{"compound": "L12 TaRh₃ (111) surface", "space_group": "Pm3̄m", "system": "8.9 Å thick layer", "method": "PET-MAD-S 1.6 (machine-learned potential)", "surface energy [J/m²]": 2.59}
{"compound": "HP-clinoenstatite MgSiO₃", "system": "silver atom occupying a silicon lattice site (Ag(Si)), site fraction 1/8", "method": "DD-RSH-CAM", "calculated gap between filled and empty levels [eV]": 4.452, "net spin moment of the cell [μB]": 1, "largest spin moment on one atom [μB]": 0.932}
{"compound": "Cd4ZnS4Te", "space_group": "Imm2", "method": "TM", "remark": "doubtful", "hole mass (harmonic mean over directions) [m_e]": 0.556}
{"compound": "NiAl₁₂ (001) surface", "space_group": "Im3̄", "system": "11.2 Å thick layer", "method": "r2SCAN", "work function [eV]": 4.13}
{"compound": "MgScGa (001) surface", "space_group": "Pnma", "system": "8.3 Å thick layer", "method": "BEEF-vdW", "work function [eV]": 4.07}
{"compound": "Sc₂Rh₅B₂Ge", "space_group": "P4/mbm", "system": "zirconium atom occupying a scandium lattice site (Zr(Sc)), site fraction 1/8", "method": "r²SCAN+SOC", "density of states within about 0.4 eV of the Fermi level [states/eV per atom]": 0.256}
{"compound": "HfNiP (112̄0) surface", "space_group": "P6₃/mmc", "system": "7.4 Å thick layer", "method": "LDA", "remark": "doubtful: it includes the strain energy of another functional's geometry", "surface energy [J/m²]": 2.50}
{"compound": "Cd2Hg3ZnS6", "space_group": "P3m1", "system": "As substituting for S (site 5 of 6), 1 in 24", "method": "r²SCAN+D4", "substitution energy [eV]": 2.27}
{"compound": "In₄TeSe₂S", "space_group": "Pm", "method": "rev-vdW-DF2", "shear modulus (Hill average) [GPa]": 12.74, "Young's modulus (Hill average) [GPa]": 32.39, "Poisson's ratio (Hill average)": 0.271}
{"compound": "LiRuBi2O6", "space_group": "P21/c", "method": "PBEsol+DMFT", "remark": "not the ground state", "largest lasting moment of a d shell in the paramagnet [μB]": 2.296, "largest instantaneous moment of a d shell [μB]": 2.617}
{"compound": "HfRuGa₅", "space_group": "P4/mmm", "system": "titanium atom occupying a hafnium lattice site (Ti(Hf)), site fraction 1/4", "method": "PBEsol", "density of states within about 0.4 eV of the Fermi level [states/eV per atom]": 0.389}
{"compound": "MnIr₅", "system": "(010)-oriented film, ≈11-Å-thick layer", "method": "vdW-DF-cx", "density of states within about 0.2 eV of the Fermi level [states/eV per atom]": 1.019, "spin polarisation near the Fermi level [%]": 14.39, "largest spin moment on one atom [μB]": 2.156}
{"compound": "Ti3WGeSi7", "space_group": "P2", "system": "neutral Si vacancy (site 6 of 7), 36-atom cell", "method": "PBEsol", "density of states within about 0.4 eV of the Fermi level [states/eV per atom]": 0.390}
{"compound": "Cs₂SnBrI₃ (100) surface", "space_group": "Immm", "system": "8.6 Å thick layer", "method": "r2SCAN", "electron affinity [eV]": 3.15}
{"compound": "CaSiO₃-walstromite", "system": "hafnium atom occupying a calcium lattice site (Hf(Ca)) (site 2 of 3), site fraction 1/6", "method": "r2SCAN", "remark": "doubtful: two programs disagree under PBEsol", "largest spin moment on one atom [μB]": 0.783}
{"compound": "CoI2O6", "space_group": "P21", "system": "(001) surface, 9.3 Å film", "method": "HSE06", "mean distance to the nearest neighbour [Å]": 1.818, "distance between the film's outermost nuclei [Å]": 9.664, "shortest distance between two atoms [Å]": 1.766}
{"compound": "In₇NP₆", "space_group": "Cm", "system": "antimony atom occupying a phosphorus lattice site (Sb(P)) (site 3 of 3), site fraction 1/12", "method": "r2SCAN", "lattice constant a [Å]": 7.104, "lattice constant b [Å]": 28.93, "lattice constant c [Å]": 4.111, "mean distance from the doped site to its 4 nearest neighbours [Å]": 2.758, "change in volume per atom [%]": 2.346}
{"compound": "Sn2Si9C", "space_group": "P3m1", "method": "r²SCAN+SOC", "density of states within about 0.4 eV of the Fermi level [states/eV per atom]": 0.152}
{"compound": "HoVO₄", "space_group": "I4₁/amd", "method": "HSE06", "calculated gap between filled and empty levels [eV]": 0.018, "largest spin moment on one atom [μB]": 3.953}
{"compound": "In5Ga3", "space_group": "Fmmm", "method": "PBEsol", "density of states within about 0.4 eV of the Fermi level [states/eV per atom]": 0.433, "shear modulus (Hill average) [GPa]": 8.34, "Young's modulus (Hill average) [GPa]": 23.68, "highest zone-centre vibration of the computed cell [cm⁻¹]": 148.5, "Poisson's ratio (Hill average)": 0.420, "longitudinal speed of sound in a polycrystal [km/s]": 2.908}
{"compound": "Ge₂Si", "space_group": "Pmm2", "system": "neutral vacant germanium site (Va(Ge)) (site 5 of 8), 48-atom simulation cell", "method": "PBEsol", "calculated gap between filled and empty levels [eV]": 0.000}
{"compound": "BaAg₂Bi₂ (100) surface", "space_group": "P4/nmm", "system": "7.4 Å thick layer", "method": "r2SCAN", "calculated band gap [eV]": 0.00}
{"compound": "MnIr₄ (110) surface", "space_group": "I4/m", "system": "8.5 Å thick layer", "method": "HSE06", "remark": "not the ground state", "density of states within about 0.2 eV of the Fermi level [states/eV per atom]": 0.485, "spin polarisation near the Fermi level [%]": 3.53, "largest spin moment on one atom [μB]": 4.104}
{"compound": "AuInSb", "space_group": "F4̄3m", "system": "neutral antimony antisite on the gold site (Sb(Au)), 48-site supercell, all Δμ = 0 relative to the elemental phases", "method": "r2SCAN", "remark": "doubtful", "formation energy [eV]": 0.88}